Relaxed structures from a DFT study of interstitial In near the interface of amorphous Al2O3 on amorphous InGaZn4O7

They can include metastable forms and reference structures, such as a clean host or a free molecule. Learned potentials proposed many of the starting structures, and made any amorphous part.

A periodic cell (Al52Ga11In12O155Zn44, charge +1), relaxed in r2SCAN:
274
Lattice="11 0 0 0 11 0 0 0 25.5228" pbc="T T T"
O 5.47 3.893 0.109
O 8.514 7.71 0.153
Al 10.659 4.627 0.253
Zn 2.216 6.994 0.347
Zn 5.1 8.614 0.368
Ga 6.584 0.478 0.455
Zn 10.454 7.793 0.479
In 7.463 5.798 0.576
O 7.022 9.732 0.563
O 3.225 8.859 0.753
O 2.988 5.632 1.402
O 6.013 7.194 1.448
O 10.782 1.397 1.508
O 3.864 1.854 1.597
In 8.655 2.181 1.71
Zn 10.948 10.463 1.786
O 7.624 4.152 2.019
O 10.888 4.458 2.013
O 6.637 1.35 2.057
O 0.895 7.592 2.092
In 7.775 8.44 2.094
In 5.588 3.223 2.233
Zn 4.456 6.496 2.39
Zn 1.36 5.695 2.58
O 8.869 6.706 2.631
Zn 2.445 8.834 2.611
Zn 0.522 2.776 2.844
O 9.602 9.472 2.832
O 1.661 10.611 2.893
Ga 3.041 0.915 2.957
O 4.794 4.855 3.335
Zn 10.474 7.704 3.539
In 8.943 4.86 3.61
O 3.82 7.881 3.638
O 6.966 9.607 3.594
O 2.185 2.381 3.762
O 4.342 10.962 3.813
Zn 6.226 0.631 3.859
Zn 9.423 1.742 4.118
O 5.524 2.51 4.347
O 1.955 5.45 4.444
Zn 5.342 8.872 4.437
O 10.345 3.443 4.521
Ga 8.659 10.004 4.494
In 3.396 3.794 4.708
Zn 5.744 5.67 4.842
O 0.903 8.397 4.846
Zn 1.008 10.377 4.846
O 10.208 0.192 5.001
O 9.958 6.258 5.105
Zn 2.591 7.294 5.083
O 7.576 4.959 5.266
O 7.65 0.39 5.37
O 6.356 7.336 5.531
Zn 4.161 0.401 5.708
O 8.947 8.612 5.657
In 0.4 4.807 5.767
Ga 8.14 6.842 5.894
O 2.29 0.121 6.135
O 4.639 4.611 6.108
In 6.44 3.166 6.195
O 5.072 9.702 6.167
Zn 9.265 0.976 6.588
In 10.74 7.935 6.599
O 1.811 3.489 6.652
O 3.241 7.695 6.843
Zn 6.545 10.782 6.936
O 5.294 1.416 6.966
Zn 1.491 1.56 7.061
Zn 5.289 8.107 7.227
O 8.164 2.364 7.262
O 0.594 6.136 7.441
Zn 2.705 9.546 7.435
O 8.756 6.95 7.713
O 0.752 9.287 7.726
O 10.724 1.382 7.813
Zn 4.689 5.101 7.987
O 6.275 4.041 8.182
Zn 2.32 6.794 8.267
Ga 1.99 3.796 8.514
O 5.608 6.75 8.526
O 6.769 9.654 8.466
Zn 4.232 1.15 8.575
Zn 9.772 2.883 8.668
Zn 7.316 5.643 8.843
Zn 0.119 10.718 8.795
O 2.546 2.071 8.89
Zn 7.01 2.404 8.89
Zn 10.264 5.743 8.949
O 3.811 10.268 8.886
O 3.119 5.094 9.113
In 8.358 8.525 9.175
O 8.803 4.498 9.349
O 0.411 3.995 9.418
O 9.499 10.152 9.771
O 5.678 1.41 9.924
O 2.442 7.668 9.928
O 8.588 2.075 10.14
Zn 5.716 10.252 10.109
O 10.447 7.158 10.256
O 7.534 7.084 10.422
Zn 5.522 7.284 10.386
O 1.193 10.958 10.38
In 2.869 9.599 10.708
Ga 8.567 0.402 10.886
In 2.171 1.709 11.014
Ga 8.431 3.719 11.147
Ga 1.085 7.269 11.074
Zn 3.461 5.14 11.208
O 4.797 8.855 11.243
O 6.6 3.922 11.331
Ga 5.404 2.489 11.39
Zn 0.424 4.411 11.387
O 7.161 10.422 11.406
O 3.707 3.214 11.506
Zn 10.784 9.995 11.518
Zn 8.987 6.965 11.737
O 3.561 0.334 11.782
O 9.626 4.973 11.847
O 4.941 6.153 11.937
O 1.704 5.773 12.067
O 1.204 8.801 12.075
O 0.726 2.677 12.165
O 9.768 0.442 12.263
O 9.409 8.656 12.666
Zn 6.468 5.325 12.768
O 8.463 2.693 12.902
Zn 4.749 7.855 12.977
Zn 7.749 9.59 13.039
O 5.651 1.658 13.126
Ga 10.189 2.026 13.161
Al 4.149 0.555 13.401
O 8.005 6.251 13.606
Zn 0.014 8.579 13.728
Zn 9.678 5.319 13.805
O 3.025 7.55 13.875
Zn 4.313 3.287 14.048
Al 2.022 6.09 14.024
Ga 7.115 2.451 14.117
O 6.344 8.335 14.099
Zn 1.583 2.721 14.15
O 2.731 4.45 14.242
O 3.197 1.683 14.254
O 6.185 4.099 14.33
O 0.24 6.678 14.259
O 4.237 10.006 14.307
O 0.216 1.296 14.447
O 10.537 3.762 14.392
O 7.21 10.653 14.607
O 1.243 9.656 14.828
Al 2.865 8.954 14.917
Al 7.578 7.334 14.966
Al 5.784 9.777 15.238
Al 0.377 0.026 15.56
O 7.802 1.909 15.761
O 9.034 7.865 15.844
Al 8.134 0.201 15.969
Al 5.903 4.796 16.049
O 4.364 5.715 16.009
O 1.865 6.047 16.017
O 9.723 10.451 15.958
O 4.582 3.26 16.145
Al 10.759 3.793 16.112
Al 0.224 6.724 16.086
Al 2.983 4.446 16.155
O 6.856 6.383 16.242
O 1.495 3.284 16.272
O 5.315 0.182 16.536
O 10.11 5.444 16.593
O 3.2 8.479 16.569
O 6.34 8.912 16.685
O 7.388 4.168 16.981
Al 9.736 8.993 16.968
O 0.913 0.546 17.075
Al 4.823 1.798 17.095
O 0.34 8.229 17.066
O 9.849 2.88 17.24
Al 3.49 6.525 17.38
Al 1.607 2.021 17.539
Al 7.956 2.55 17.516
Al 8.524 5.412 17.514
O 7.731 0.024 17.717
Al 6.421 7.488 17.788
Al 1.94 8.724 17.799
O 3.277 1.563 17.95
O 3.085 4.747 17.942
Al 6.069 10.261 17.944
O 6.159 2.336 18.195
O 5.007 6.614 18.422
O 7.777 6.636 18.577
O 2.408 7.256 18.595
O 9.495 9.461 18.677
O 1.081 2.957 18.944
O 2.203 10.081 18.858
O 8.778 1.917 19.091
Al 10.178 3.101 19.088
O 9.156 4.604 19.078
O 6.025 8.858 19.075
Al 8.935 0.158 19.229
O 5.071 0.141 19.304
Al 3.313 0.384 19.275
Al 2.505 4.211 19.494
Al 5.737 3.108 19.703
O 6.436 4.704 20.03
O 1.115 5.357 20.012
Al 5.182 5.95 20.044
O 3.938 3.094 20.11
Al 8.175 5.657 20.134
Al 10.007 8.534 20.076
O 0.732 8.457 20.197
O 10.688 0.282 20.3
Al 2.009 7.01 20.293
Al 1.185 10.181 20.439
O 9.369 7.005 20.473
Al 5.056 8.662 20.54
O 3.56 5.591 20.602
O 7.78 10.841 20.575
Al 6.115 0.344 20.786
O 2.458 0.42 20.851
O 10.482 3.078 20.943
O 3.329 8.36 20.937
O 5.923 2.057 21.132
O 5.856 7.168 21.163
Al 0.507 4.446 21.356
O 5.351 10.001 21.642
Al 10.728 1.483 21.669
O 9.521 9.212 21.664
Al 4.295 2.606 21.828
O 2.117 3.836 21.974
O 8.31 5.584 22.005
O 1.823 6.695 22.1
Al 9.026 7.322 22.185
Al 8.414 10.508 22.251
Al 3.271 5.368 22.449
O 0.945 10.097 22.494
O 9.25 1.149 22.573
Al 2.354 0.33 22.661
Al 2.979 8.091 22.703
O 3.967 1.172 22.81
O 4.681 4.084 22.772
O 1.048 1.659 22.948
O 10.74 4.933 22.887
Al 5.966 7.234 23.042
O 7.628 7.969 22.987
O 6.873 0.308 23.08
O 4.2 6.845 23.126
Al 8.931 4.608 23.294
O 10.409 7.537 23.316
O 7.537 3.381 23.391
Al 10.606 9.323 23.429
O 3.323 9.8 23.427
Al 5.093 10.541 23.362
Al 7.912 1.674 23.594
Al 0.806 6.402 23.607
Al 1.642 3.375 23.684
Al 6.006 4.217 23.946
O 8.993 9.958 23.948
O 2.273 5.153 24.033
O 5.763 8.853 24.095
O 6.492 5.883 24.158
O 1.9 7.916 24.191
Al 7.689 8.892 24.543
O 2.958 2.801 24.721
O 0.33 3.275 24.917
O 5.023 0.391 25.041
Al 2.162 9.554 24.963
O 9.042 4.788 25.074
O 2.209 0.329 25.175
Zn 0.605 1.412 25.26
O 8.014 1.501 25.34
O 0.299 9.537 25.337
Al 3.612 1.384 25.43
O 0.354 6.175 25.382
Zn 3.538 4.445 25.514

A periodic cell (Al52Ga11In12O155Zn44, charge +1), relaxed in r2SCAN:
274
Lattice="11 0 0 0 11 0 0 0 25.5228" pbc="T T T"
O 2.18 0.304 0.065
Al 3.614 1.351 0.081
Zn 0.537 1.275 0.247
O 8.564 7.798 0.156
Al 10.763 4.516 0.334
Zn 2.343 6.883 0.255
Zn 5.021 8.784 0.361
Ga 6.593 0.497 0.471
In 7.595 3.573 0.515
In 7.273 6.155 0.498
Zn 10.57 7.863 0.454
O 7.097 9.782 0.561
O 3.151 8.794 0.768
O 3.075 5.55 1.375
O 5.899 7.441 1.494
O 4.003 1.856 1.749
O 10.506 1.423 1.97
O 10.887 4.436 2.122
O 0.867 7.561 2.097
O 6.795 1.138 2.193
In 7.796 8.493 2.15
Zn 8.689 1.629 2.384
Zn 4.488 6.455 2.42
Zn 1.399 5.683 2.554
Zn 2.395 8.804 2.634
In 5.618 2.976 2.715
O 7.872 3.362 2.693
O 8.805 6.699 2.74
Zn 10.903 10.761 2.93
O 9.539 9.421 2.997
Ga 3.068 0.909 3.109
O 1.78 10.587 3.076
Zn 0.393 2.807 3.208
O 4.885 4.82 3.405
Zn 10.468 7.646 3.556
In 8.963 4.856 3.728
O 3.79 7.814 3.668
O 2.194 2.408 3.817
O 6.977 9.413 3.778
O 4.416 10.898 3.82
Zn 6.301 0.274 3.894
O 1.917 5.435 4.454
Zn 5.235 8.824 4.551
O 5.212 2.408 4.679
O 10.251 3.358 4.746
Ga 8.717 9.981 4.69
O 10.332 0.146 4.875
In 3.344 3.829 4.859
Zn 5.716 5.755 4.931
O 0.884 8.339 4.869
Zn 2.564 7.269 5.116
O 9.935 6.261 5.188
O 7.688 0.434 5.31
O 7.536 4.995 5.335
Zn 1.044 10.274 5.399
Zn 4.397 0.638 5.708
O 6.363 7.369 5.677
In 0.377 4.815 5.829
Zn 9.512 1.614 5.938
O 8.945 8.635 5.9
Ga 8.141 6.85 6.007
O 2.542 0.292 6.181
O 4.646 4.691 6.191
O 5.074 9.796 6.234
In 6.473 3.265 6.285
O 1.893 3.584 6.677
In 10.772 7.923 6.68
O 3.306 7.729 6.829
Zn 6.704 10.801 6.941
Zn 1.597 1.637 7.089
O 8.251 2.462 7.149
O 5.533 1.444 7.175
Zn 5.45 8.203 7.34
O 0.847 9.539 7.4
Zn 2.988 9.626 7.359
O 0.64 6.16 7.488
O 10.772 1.504 7.607
O 8.772 6.887 7.812
Zn 4.722 5.131 8.072
Zn 2.422 6.819 8.248
O 6.281 4.031 8.293
O 6.794 9.568 8.422
Zn 4.283 1.181 8.633
Zn 9.742 2.867 8.563
Ga 2.021 3.853 8.554
O 5.619 6.768 8.598
Zn 0.107 10.839 8.628
Zn 7.014 2.302 8.81
O 2.621 2.136 8.907
Zn 7.328 5.627 8.928
O 3.906 10.295 8.945
Zn 10.267 5.724 8.981
O 3.138 5.143 9.18
In 8.384 8.508 9.254
O 0.429 3.998 9.42
O 8.828 4.46 9.356
O 9.58 10.154 9.67
O 2.361 7.759 9.861
O 5.726 1.365 9.996
O 8.585 2.034 10.068
Zn 5.72 10.217 10.085
O 1.203 10.987 10.247
O 10.43 7.176 10.255
Zn 5.539 7.287 10.447
O 7.539 7.052 10.478
In 2.87 9.62 10.701
Ga 8.601 0.365 10.806
In 2.16 1.713 10.995
Ga 8.439 3.675 11.109
Ga 1.077 7.289 11.055
O 6.617 3.921 11.335
Zn 3.466 5.122 11.255
O 4.781 8.856 11.276
O 7.269 10.248 11.268
Ga 5.43 2.491 11.401
Zn 0.422 4.408 11.381
Zn 10.828 10.021 11.415
O 3.725 3.2 11.551
O 3.489 0.328 11.821
O 9.621 4.941 11.839
Zn 8.999 6.942 11.774
O 1.696 5.791 12.037
O 4.936 6.142 11.97
O 1.208 8.832 12.049
O 9.788 0.43 12.192
O 0.731 2.672 12.161
O 9.416 8.652 12.651
Zn 6.484 5.315 12.759
O 8.446 2.636 12.859
Zn 4.731 7.843 12.998
Zn 7.758 9.576 13.011
O 5.647 1.618 13.121
Ga 10.181 2 13.134
Al 4.128 0.544 13.418
O 8.007 6.232 13.603
Zn 0.019 8.598 13.688
Zn 9.666 5.279 13.791
O 2.993 7.543 13.856
Zn 4.297 3.288 14.002
Al 1.985 6.086 13.999
Ga 7.106 2.432 14.095
Zn 1.576 2.68 14.137
O 6.347 8.322 14.088
O 2.701 4.439 14.196
O 0.199 6.671 14.2
O 3.207 1.674 14.3
O 6.176 4.078 14.306
O 4.226 9.983 14.312
O 0.213 1.242 14.402
O 10.493 3.705 14.374
O 7.208 10.644 14.569
O 1.236 9.63 14.839
Al 2.855 8.929 14.918
Al 7.575 7.314 14.953
Al 5.79 9.762 15.216
Al 0.352 -0.001 15.547
O 7.788 1.896 15.739
O 9.049 7.814 15.828
Al 8.118 0.19 15.945
O 9.696 10.418 15.93
Al 5.874 4.779 16.023
O 4.339 5.719 15.951
O 1.806 6.033 15.955
Al 0.155 6.718 16.027
O 4.573 3.27 16.121
Al 10.727 3.766 16.09
Al 2.95 4.453 16.093
O 1.468 3.269 16.23
O 6.835 6.366 16.22
O 5.313 0.171 16.51
O 10.076 5.412 16.554
O 3.187 8.423 16.565
O 6.37 8.909 16.666
O 7.361 4.147 16.964
O 0.312 8.196 17.049
Al 9.714 8.969 16.951
O 0.855 0.539 17.065
Al 4.807 1.795 17.052
O 9.825 2.851 17.226
Al 3.489 6.523 17.341
Al 1.579 2.006 17.494
Al 7.926 2.526 17.504
Al 8.497 5.391 17.485
O 7.714 0.04 17.698
Al 6.404 7.473 17.766
Al 1.903 8.659 17.787
O 3.25 1.536 17.88
O 3.052 4.755 17.866
Al 6.057 10.257 17.927
O 6.129 2.324 18.177
O 5 6.574 18.387
O 7.756 6.615 18.549
O 2.398 7.206 18.584
O 9.442 9.44 18.648
O 2.182 10.038 18.804
O 1.064 2.949 18.898
O 5.961 8.841 19.041
O 8.748 1.915 19.093
Al 10.158 3.084 19.069
O 9.146 4.591 19.054
Al 8.906 0.15 19.212
Al 3.281 0.353 19.195
O 5.036 0.12 19.277
Al 2.481 4.199 19.392
Al 5.703 3.11 19.68
O 3.894 3.121 20.004
O 6.424 4.704 20.034
O 1.123 5.286 20.028
Al 5.164 5.953 20.03
Al 9.97 8.51 20.038
Al 8.164 5.634 20.108
O 0.694 8.403 20.115
O 10.649 0.244 20.249
Al 1.997 6.966 20.284
Al 1.164 10.131 20.385
O 9.298 7.006 20.45
Al 4.99 8.678 20.514
O 7.717 10.825 20.543
O 3.532 5.625 20.578
O 2.418 0.435 20.753
Al 6.049 0.354 20.78
O 10.493 3.032 20.929
O 3.258 8.39 20.934
O 5.827 2.064 21.107
O 5.816 7.196 21.139
Al 0.609 4.316 21.363
Al 10.72 1.423 21.638
O 9.499 9.189 21.631
O 5.283 9.999 21.638
Al 4.111 2.64 21.75
O 2.212 3.699 22.005
O 8.373 5.541 22.005
O 1.798 6.651 22.099
Al 8.996 7.3 22.174
Al 8.381 10.484 22.196
O 0.954 10.027 22.333
Al 3.265 5.385 22.44
Al 2.327 0.308 22.547
O 9.209 1.135 22.505
O 4.663 4.134 22.596
O 3.928 1.155 22.735
Al 2.897 8.12 22.701
O 1.042 1.594 22.909
O 10.859 4.791 22.904
O 6.817 0.31 23.046
Al 5.906 7.31 23.005
O 7.606 7.966 22.994
O 4.151 6.905 23.101
Al 9.071 4.496 23.189
O 7.581 3.377 23.275
O 10.399 7.479 23.271
Al 10.604 9.3 23.357
Al 5.031 10.595 23.354
Al 7.867 1.652 23.507
O 3.225 9.864 23.49
Al 0.803 6.352 23.619
Al 6.015 4.24 23.671
Al 1.666 3.231 23.756
O 8.969 9.985 23.873
O 2.31 5.08 24.046
O 6.385 5.906 24.048
O 5.745 8.908 24.096
O 1.89 7.87 24.199
Al 7.695 8.951 24.526
O 3.039 2.705 24.736
O 9.212 4.495 24.975
Al 2.089 9.568 25.024
O 4.991 0.348 25.107
O 0.481 3.088 25.138
O 0.27 9.546 25.084
O 7.909 1.624 25.301
O 5.556 3.561 25.263
O 0.349 6.105 25.396
Zn 3.676 4.333 25.505

A periodic cell (Al52Ga11In12O155Zn44, charge +2, net moment 1 μB), relaxed in r2SCAN:
274
Lattice="11 0 0 0 11 0 0 0 25.5228" pbc="T T T"
Al 3.622 1.349 0.077
O 8.498 7.665 0.192
Zn 0.514 1.332 0.286
Zn 3.331 4.553 0.254
Al 10.652 4.578 0.369
Zn 5.03 8.685 0.382
Ga 6.65 0.512 0.49
Zn 2.104 7.131 0.522
Zn 10.433 7.901 0.518
O 7.046 9.754 0.551
O 5.431 4.517 0.743
In 7.472 5.711 0.821
O 3.158 8.937 0.805
O 5.936 7.261 1.393
Zn 8.584 2.263 1.5
O 2.846 5.75 1.584
O 3.928 1.905 1.712
O 10.387 1.558 1.86
O 6.822 1.367 2.101
O 0.774 7.667 2.12
In 7.682 8.445 2.135
O 7.77 3.911 2.169
O 10.791 4.489 2.157
Zn 4.465 6.521 2.438
In 5.667 3.237 2.484
O 8.491 6.544 2.595
Zn 1.214 5.757 2.697
Zn 2.356 8.971 2.701
O 9.489 9.369 2.949
O 1.659 10.758 2.875
Zn 10.724 10.882 2.851
Ga 3.018 1.004 3.086
Zn 0.297 2.798 3.206
O 4.773 4.931 3.497
O 3.753 7.944 3.644
In 8.902 4.824 3.724
Zn 10.469 7.778 3.656
O 6.899 9.592 3.66
O 4.366 0.014 3.832
Zn 6.294 0.604 3.849
O 2.139 2.492 3.82
O 5.518 2.483 4.458
O 1.867 5.518 4.524
Zn 5.216 8.979 4.489
Ga 8.606 10.027 4.604
O 10.261 0.172 4.803
O 10.178 3.371 4.753
In 3.313 3.914 4.803
O 0.904 8.422 4.907
Zn 5.671 5.792 4.983
O 9.932 6.312 5.033
Zn 2.577 7.341 5.118
O 7.649 0.44 5.367
O 7.528 5.051 5.358
Zn 0.913 10.338 5.444
O 6.334 7.437 5.622
Zn 4.31 0.6 5.7
In 0.318 4.837 5.822
O 8.937 8.637 5.753
Zn 9.422 1.582 5.931
Ga 8.105 6.896 5.949
O 2.455 0.287 6.18
In 6.45 3.258 6.242
O 4.624 4.629 6.205
O 5.006 9.796 6.243
O 1.838 3.608 6.675
In 10.717 7.953 6.695
O 3.282 7.736 6.856
Zn 6.63 10.812 6.928
O 5.414 1.474 7.073
Zn 1.553 1.675 7.062
O 8.213 2.473 7.163
Zn 5.391 8.191 7.305
O 0.784 9.553 7.432
Zn 2.926 9.635 7.374
O 0.586 6.174 7.471
O 10.731 1.499 7.588
O 8.798 6.96 7.747
Zn 4.7 5.105 8.078
Zn 2.378 6.809 8.243
O 6.266 4.028 8.279
O 6.756 9.589 8.417
Zn 9.729 2.879 8.544
Ga 1.992 3.859 8.544
Zn 4.259 1.198 8.599
O 5.617 6.758 8.565
Zn 0.077 10.873 8.655
Zn 7.024 2.328 8.806
O 2.597 2.148 8.912
Zn 7.307 5.625 8.904
O 3.874 10.316 8.945
Zn 10.255 5.734 8.982
O 3.115 5.142 9.182
In 8.351 8.531 9.227
O 8.811 4.481 9.338
O 0.405 4.004 9.419
O 9.555 10.156 9.694
O 2.361 7.754 9.859
O 5.72 1.377 9.951
O 8.597 2.043 10.073
Zn 5.702 10.227 10.076
O 10.433 7.174 10.258
O 1.189 10.986 10.264
Zn 5.529 7.287 10.417
O 7.537 7.061 10.451
In 2.861 9.618 10.7
Ga 8.588 0.377 10.824
In 2.172 1.706 10.989
Ga 8.446 3.68 11.1
Ga 1.081 7.279 11.053
Zn 3.476 5.116 11.238
O 6.625 3.911 11.336
O 4.779 8.848 11.267
O 7.234 10.287 11.294
Ga 5.446 2.475 11.384
Zn 0.431 4.395 11.376
Zn 10.819 10.012 11.42
O 3.747 3.196 11.592
Zn 8.998 6.935 11.749
O 3.494 0.32 11.83
O 9.629 4.939 11.829
O 1.706 5.78 12.038
O 4.949 6.136 11.953
O 1.2 8.82 12.053
O 9.776 0.412 12.215
O 0.751 2.663 12.166
O 9.4 8.621 12.675
Zn 6.491 5.31 12.753
O 8.461 2.632 12.854
Zn 4.744 7.832 12.985
Zn 7.759 9.573 13.006
O 5.664 1.602 13.11
Ga 10.196 1.989 13.134
Al 4.15 0.521 13.422
O 8.02 6.205 13.615
Zn 0.021 8.562 13.682
Zn 9.688 5.261 13.778
Zn 4.303 3.283 13.937
O 3.013 7.522 13.86
Al 2.002 6.071 13.981
Ga 7.118 2.423 14.077
Zn 1.608 2.648 14.124
O 6.338 8.264 14.136
O 2.717 4.429 14.2
O 0.225 6.641 14.217
O 3.247 1.653 14.331
O 6.19 4.066 14.307
O 4.24 9.959 14.321
O 0.239 1.221 14.397
O 10.498 3.676 14.361
O 7.208 10.59 14.589
O 1.239 9.583 14.846
Al 2.867 8.904 14.922
Al 7.612 7.292 14.96
Al 5.794 9.71 15.242
Al 0.369 10.967 15.528
O 7.772 1.867 15.731
Al 8.128 0.164 15.94
O 9.083 7.788 15.851
O 9.711 10.401 15.934
Al 5.885 4.731 16.024
O 4.388 5.713 15.956
O 1.85 6.027 15.982
Al 0.185 6.687 16.041
O 4.577 3.255 16.111
Al 10.73 3.717 16.075
Al 2.977 4.431 16.079
O 1.484 3.243 16.216
O 6.962 6.31 16.283
O 5.32 0.113 16.53
O 10.081 5.374 16.526
O 3.21 8.403 16.578
O 6.393 8.871 16.708
Al 4.8 1.75 16.992
O 7.344 4.094 17.007
Al 9.758 8.955 16.952
O 0.897 0.473 17.052
O 0.344 8.161 17.09
O 9.838 2.774 17.201
Al 3.493 6.511 17.322
Al 8.455 5.404 17.385
Al 1.603 1.955 17.452
Al 7.937 2.473 17.503
O 7.73 0.035 17.704
Al 6.442 7.458 17.811
Al 1.942 8.654 17.816
O 3.273 1.501 17.872
O 3.073 4.741 17.862
Al 6.074 10.234 17.963
O 6.101 2.285 18.153
O 5.058 6.497 18.375
O 7.811 6.596 18.615
O 2.458 7.202 18.623
O 9.457 9.41 18.652
O 1.071 2.915 18.846
O 2.229 10.034 18.841
Al 10.192 3.033 19.047
O 9.219 4.563 18.975
O 8.754 1.907 19.107
O 5.979 8.796 19.085
Al 8.921 0.138 19.215
Al 3.32 0.352 19.222
O 5.068 0.093 19.322
Al 2.41 4.155 19.335
Al 5.572 3.01 19.627
O 3.798 3.07 19.982
Al 8.476 5.706 20.023
Al 5.133 5.954 20.023
Al 10.054 8.525 20.035
O 1.142 5.258 20.064
O 10.677 0.227 20.241
O 0.768 8.431 20.167
O 6.302 4.582 20.279
Al 2.05 6.953 20.328
Al 1.203 10.158 20.408
O 9.571 6.95 20.53
O 7.735 10.825 20.538
O 3.543 5.618 20.621
Al 5.025 8.653 20.575
Al 6.081 0.339 20.849
O 2.452 0.443 20.802
O 10.566 3 20.915
O 3.308 8.343 21.001
O 5.766 2.049 21.086
O 5.834 7.126 21.18
Al 0.609 4.318 21.424
O 9.423 9.148 21.584
Al 10.775 1.399 21.661
Al 4.026 2.606 21.725
O 5.3 9.979 21.676
O 8.283 5.44 21.847
O 2.259 3.714 22.067
Al 6.634 4.548 22.125
O 1.825 6.636 22.148
Al 9.067 7.406 22.182
Al 8.39 10.476 22.2
O 0.895 10.116 22.392
O 9.299 1.034 22.536
O 4.793 4.075 22.499
Al 3.28 5.365 22.474
Al 2.326 0.32 22.622
O 3.912 1.186 22.801
Al 2.956 8.077 22.773
O 7.763 3.312 22.949
O 10.779 4.86 22.916
O 6.838 0.339 22.969
O 1.085 1.661 22.952
Al 5.929 7.177 23.078
O 7.634 7.768 23.078
O 4.181 6.827 23.183
Al 9.029 4.594 23.314
O 10.444 7.53 23.29
Al 5.061 10.56 23.39
Al 7.951 1.64 23.494
Al 10.62 9.339 23.464
O 3.247 9.843 23.483
O 6.483 5.514 23.684
Al 0.83 6.385 23.687
Al 1.738 3.253 23.822
O 8.919 9.882 23.869
O 2.285 5.08 24.081
O 5.761 8.829 24.089
O 1.919 7.882 24.256
In 5.647 3.526 24.469
Al 7.677 8.824 24.579
O 3.281 2.875 24.781
Al 2.097 9.617 25.021
O 5.018 0.36 25.102
O 9.021 4.672 25.102
O 7.964 1.599 25.235
O 0.521 3.196 25.172
O 0.273 9.563 25.152
O 2.146 0.42 25.353
O 0.298 6.148 25.429
